| Crystal | Space group | Case | Theory | Eg of the adopted band structure in HSE06 with spin-orbit interaction [eV] |
|---|---|---|---|---|
| ordered In0.75Al0.25P | I-42m, No. 121 | temperature: 900, bands: hse06, carriers: holes, doping: 19 | r2SCAN's bands fitted to HSE06's (with spin-orbit coupling) | 2.02 |
| CuHg2AlS4 | I-4, No. 82 | - | r2SCAN's bands fitted to HSE06's (with spin-orbit coupling) | 1.33 |
| BaSe2S | P-421m, No. 113 | - | r2SCAN's bands fitted to HSE06's (with spin-orbit coupling) | 1.86 |
| wurtzite-stannite Cu2HgSiS4 | - | - | r2SCAN's bands fitted to HSE06's (with spin-orbit coupling) | 1.64 |